Simulation summary

- VTaBe2C2 (P-6m2, no. 187), +1.5% (10-10) biaxial strain: GGA-PBEsol theoretical bandgap 0.00 eV
- MoSeTe (Pm, no. 6), +0.8% (001) biaxial strain: rev-vdW-DF2 theoretical bandgap 0.57 eV
- Al2Ge2O5 (P-3m1, no. 164), with the lattice vectors of Sc2Ge2O5: r²SCAN directionally averaged hole effective mass (harmonic mean) 1.168 m0
- Si4Ge3 (C2/m, no. 12): WC+SOC electronic density of states near the Fermi level (within about 0.2 eV) 0.344 states/eV per atom
- AlInSb2 (R3m, no. 160): MACE-MPA-0 (machine-learned potential) volume per atom 32.9 Å³/atom
- Al5CuAg4 (P-6m2, no. 187): GGA-PBE electronic density of states near the Fermi level (within about 0.2 eV) 0.235 states/eV per atom
- HfAl2BaO6 (P4/mmm, no. 123): r²SCAN theoretical bandgap 2.54 eV
- NaNO2 (Imm2), -0.8% uniaxial strain along [001]: BLYP+D3(BJ) wavenumber of the lowest-lying optical phonon at the Brillouin zone centre (negative if imaginary) 155.7 cm-1
- Ga2Al2GeO8 (C2/m), +2% uniaxial strain along [001]: MACE-MPA-0+D3(BJ) (machine-learned potential) volume per atom 10.5 Å³/atom
- Al5InN6 (P3m1, no. 156): PET-MAD-S 1.6 (machine-learned potential) heat of formation -1.33 eV atom⁻¹
- ZnMg5O6 (C2/m, no. 12), +2% (001) biaxial strain: GGA-PBE volume per atom 10.0 Å³/atom
- WSSe, atomically thin sheet, in-plane ε_xx = ε_yy = -0.5%: HSE06@PBE CBM depth below vacuum 3.26 eV